Simulation summary

formula; space group; case; method; remark; result
Pb2ZrTiO6; R3m; W on Pb's site, on the 3a site with 9 O neighbours at a mean 2.77 Å, in the growth that favours it most, with chemical potentials relative to the elements of -2.56 eV for W and 0 eV for Pb; r2SCAN with HSE06 band edges; not checked against measurements; "formation energy with Fermi level at valence band top (charge -2) 11.50 eV; formation energy with Fermi level at valence band top (charge -3) 14.89 eV; formation energy with Fermi level at valence band top (charge -4) 18.22 eV; formation energy with Fermi level in mid gap 2.38 eV"
amorphous HfO2 with 6.7 OH per nm²; -; "reaction O-H* + HfCl4 → O-HfCl3* + HCl at a full inhibitor layer of trimethoxy(phenyl)silane (bound by SiPh(OMe)3 + H* → SiC8H11O2* + CH4O; 2.5 per nm²), 1.19 nm² cell"; rev-vdW-DF2//r2SCAN+rVV10; "not checked against measurements; an unconfirmed saddle; one patch of a glass that a learned potential made; other bonds change too"; "transition-state energy (relative to the separated reactants) 0.64 eV; activation barrier (from the adsorbed state) 1.37 eV; shift of the transition-state energy by the inhibitor (inhibited less uninhibited surface, each at its best site) 1.95 eV"
dissociation step *CCCC → *CCC + *C on the (101̄5) facet of Ru; -; -; rev-vdW-DF2; this method missed its lab check; activation barrier from the adsorbed reactant 1.07 eV
low-density a-InGaZnO₄ model with ρ = 4.75 g·cm⁻³; -; "In atom (neighbours O at 2.05, 2.10 and 2.18 Å; H at 1.70 Å; nearest metal Zn at 2.99 Å; 1.7 Å from the defect) at an O vacancy holding two H (charge 0; as two H on metals; the missing O was bonded to 2 In and 1 Ga; nearest metals Ga at 1.9 Å, In at 2.3 Å, In at 2.3 Å, In at 3.5 Å and Zn at 4.0 Å)"; HSE06 ΔSCF on r2SCAN geometries; "not checked against measurements; a learned potential made the glass"; core-level In 3d binding-energy shift (relative to its element's mean in the defect-free film) -0.02 eV